First-principles data

Q: What does r2SCAN meta-GGA give for chalcopyrite-type zinc germanium phosphide?
A: The theoretical density is 4.17 g/cc, the energy above the lowest-energy combination of other phases is -42 meV atom⁻¹ and the cohesive energy per atom is 3.32 eV atom⁻¹.
As measured, ZnGeP2 (I-42d) has a density of 4.17 g/cm³ (chalcopyrite).

Task: estimate the r2SCAN meta-GGA result for CuCrSnSe4 [Imma].
Answer: theoretical density 5.91 g/cc, energy above the lowest-energy combination of other phases -18 meV atom⁻¹ and cohesive energy per atom 3.53 eV atom⁻¹
Experiment gives CuCrSnSe4 (cubic, Fd-3m) a density of 5.85 g/cm³ (experimental density).

Q: What does r2SCAN meta-GGA give for alpha-molybdenum disilicide?
A: The theoretical density is 6.30 g/cc, the energy above the lowest-energy combination of other phases is -149 meV atom⁻¹, the cohesive energy per atom is 5.46 eV atom⁻¹ and the electronic DOS g(E_F) is 0.07 per eV per atom.
Measurements on it find a density of 6.31 g/cm³ (C11_b).

Q: What does r2SCAN meta-GGA give for MnGaGe [P4/nmm]?
A: The theoretical density is 6.75 g/cc, the energy above the lowest-energy combination of other phases is 41 meV atom⁻¹, the cohesive energy per atom is 3.43 eV atom⁻¹ and the electronic DOS g(E_F) is 0.43 per eV per atom.

Q: What does r²SCAN+U give for SrFeSbO5 [C2/c]?
A: The theoretical density is 5.22 g/cc and the energy above the lowest-energy combination of other phases is 18 meV atom⁻¹.

Task: estimate the r2SCAN meta-GGA result for CeNd2Os2 [Immm].
Answer: theoretical density 11.17 g/cc, energy above the lowest-energy combination of other phases -3 meV atom⁻¹ and electronic DOS g(E_F) 0.85 per eV per atom

Q: What does r2SCAN meta-GGA give for CaGeN [C2/m]?
A: The theoretical density is 4.07 g/cc, the energy above the lowest-energy combination of other phases is 274 meV atom⁻¹ and the cohesive energy per atom is 4.12 eV atom⁻¹.

Q: What does r²SCAN+U give for paralammerite (copper(II) arsenate)?
A: The theoretical density is 5.02 g/cc and the energy above the lowest-energy combination of other phases is -15 meV atom⁻¹.
As measured, Cu3(AsO4)2 (monoclinic, P21/c) has a density of 5.16 g/cm³.

Q: What does r2SCAN meta-GGA give for ErTiP [P4/nmm]?
A: The theoretical density is 7.43 g/cc, the energy above the lowest-energy combination of other phases is 8 meV atom⁻¹ and the electronic DOS g(E_F) is 0.55 per eV per atom.

Task: estimate the r²SCAN+rVV10 result for GdRhZn4 [F-43m].
Answer: theoretical density 9.35 g/cc, energy above the lowest-energy combination of other phases -31 meV atom⁻¹ and cohesive energy per atom 3.28 eV atom⁻¹

Q: What does r²SCAN+rVV10 give for Be2Si2AsP3 [C2]?
A: The theoretical density is 2.93 g/cc, the energy above the lowest-energy combination of other phases is 4 meV atom⁻¹ and the cohesive energy per atom is 4.30 eV atom⁻¹.

Task: estimate the r²SCAN+U result for Pb2CrF7 [P2_1/c].
Answer: theoretical density 6.96 g/cc and energy above the lowest-energy combination of other phases -6 meV atom⁻¹

Q: What does r²SCAN+rVV10 give for SiSe (silicon monoselenide) [Fm-3m]?
A: The theoretical density is 4.46 g/cc, the energy above the lowest-energy combination of other phases is 500 meV atom⁻¹, the cohesive energy per atom is 3.64 eV atom⁻¹ and the electronic DOS g(E_F) is 0.05 per eV per atom.

Task: estimate the r²SCAN+rVV10 result for SrYScTe4 [Pnma].
Answer: theoretical density 5.37 g/cc, energy above the lowest-energy combination of other phases 1 meV atom⁻¹ and cohesive energy per atom 4.63 eV atom⁻¹

Task: estimate the r²SCAN+U result for Ruddlesden–Popper Sr3V2O7 [I4/mmm] (spin-unpolarized).
Answer: theoretical density 5.37 g/cc and electronic DOS g(E_F) 0.285 per eV per atom

Q: What does r2SCAN meta-GGA give for ilmenite-type MgGeO3 [R-3]?
A: The theoretical density is 4.96 g/cc and the cohesive energy per atom is 5.16 eV atom⁻¹.
In the lab, it shows a density of 4.97 g/cm³ (ilmenite).

Task: estimate the r2SCAN meta-GGA result for Mg3ZnS4 [Pmn2_1].
Answer: theoretical density 2.53 g/cc, energy above the lowest-energy combination of other phases 26 meV atom⁻¹ and cohesive energy per atom 3.78 eV atom⁻¹

Task: estimate the r2SCAN meta-GGA result for FeCu3Al6 [P3m1].
Answer: theoretical density 4.73 g/cc, energy above the lowest-energy combination of other phases 19 meV atom⁻¹, cohesive energy per atom 4.02 eV atom⁻¹ and electronic DOS g(E_F) 0.25 per eV per atom

Task: estimate the r2SCAN meta-GGA result for MgBe2N2 [P-3m1].
Answer: theoretical density 3.09 g/cc, energy above the lowest-energy combination of other phases -93 meV atom⁻¹ and cohesive energy per atom 4.99 eV atom⁻¹

Q: What does r2SCAN meta-GGA give for Cs3HSe2O8 [C2/m]?
A: The theoretical density is 4.16 g/cc, the energy above the lowest-energy combination of other phases is -5 meV atom⁻¹ and the cohesive energy per atom is 3.68 eV atom⁻¹.

Task: estimate the r2SCAN meta-GGA result for Ti6Ga2N [P4/mmm].
Answer: theoretical density 5.48 g/cc, energy above the lowest-energy combination of other phases 54 meV atom⁻¹, cohesive energy per atom 5.04 eV atom⁻¹ and electronic DOS g(E_F) 0.80 per eV per atom

Q: What does r2SCAN meta-GGA give for ScIn [P4/mmm]?
A: The theoretical density is 5.96 g/cc, the energy above the lowest-energy combination of other phases is -62 meV atom⁻¹, the cohesive energy per atom is 3.76 eV atom⁻¹ and the electronic DOS g(E_F) is 0.54 per eV per atom.

Q: What does r2SCAN meta-GGA give for LaNiIn4 [Cmcm]?
A: The theoretical density is 7.91 g/cc, the energy above the lowest-energy combination of other phases is -24 meV atom⁻¹, the cohesive energy per atom is 3.52 eV atom⁻¹ and the electronic DOS g(E_F) is 0.37 per eV per atom.

Q: What does r2SCAN meta-GGA give for BaLu2Te4 [Pnma]?
A: The theoretical density is 6.85 g/cc, the energy above the lowest-energy combination of other phases is -34 meV atom⁻¹ and the cohesive energy per atom is 4.58 eV atom⁻¹.

Q: What does r²SCAN+rVV10 give for Li2TeS3 [P2_1/c]?
A: The theoretical density is 3.28 g/cc, the energy above the lowest-energy combination of other phases is -55 meV atom⁻¹ and the cohesive energy per atom is 3.29 eV atom⁻¹.

Q: What does r²SCAN+rVV10 give for ThSiTe [I4/mmm]?
A: The theoretical density is 8.08 g/cc, the energy above the lowest-energy combination of other phases is 30 meV atom⁻¹, the cohesive energy per atom is 5.58 eV atom⁻¹ and the electronic DOS g(E_F) is 0.20 per eV per atom.
In experiments on ThSiTe (tetragonal), the density is 8.07 g/cm³ (powder, calculated from X-ray cell).

Task: estimate the r2SCAN meta-GGA result for beta-lithium orthovanadate.
Answer: theoretical density 2.69 g/cc and cohesive energy per atom 5.15 eV atom⁻¹

Task: estimate the r²SCAN+rVV10 result for In2SnBi2 [P-1].
Answer: theoretical density 8.55 g/cc, energy above the lowest-energy combination of other phases 71 meV atom⁻¹, cohesive energy per atom 2.73 eV atom⁻¹ and electronic DOS g(E_F) 0.43 per eV per atom

Q: What does r2SCAN meta-GGA give for CuTi5S10 [P-1]?
A: The theoretical density is 3.51 g/cc, the energy above the lowest-energy combination of other phases is 18 meV atom⁻¹, the cohesive energy per atom is 4.98 eV atom⁻¹ and the electronic DOS g(E_F) is 0.37 per eV per atom.

Task: estimate the r2SCAN meta-GGA result for V5GaC2 [Amm2] (spin-unpolarized).
Answer: theoretical density 6.23 g/cc, cohesive energy per atom 5.65 eV atom⁻¹ and electronic DOS g(E_F) 0.49 per eV per atom

Task: estimate the r2SCAN meta-GGA result for D019 Fe3Sn [P63/mmc].
Answer: theoretical density 8.39 g/cc, energy above the lowest-energy combination of other phases 64 meV atom⁻¹, cohesive energy per atom 4.25 eV atom⁻¹ and electronic DOS g(E_F) 0.56 per eV per atom

Q: What does r2SCAN meta-GGA give for MoMnP [Pnma]?
A: The theoretical density is 7.92 g/cc, the energy above the lowest-energy combination of other phases is 9 meV atom⁻¹, the cohesive energy per atom is 4.59 eV atom⁻¹ and the electronic DOS g(E_F) is 0.45 per eV per atom.